First-principles data

r2SCAN gives TiHf3O8 (I-42m, No. 121) (+2.4% uniaxial strain along [110], other dimensions held) a mean distance to the nearest neighbour of 1.980 Å, a shortest distance from O to its first shell of neighbours of 1.852 Å and a longest distance from O to its first shell of neighbours of 2.231 Å.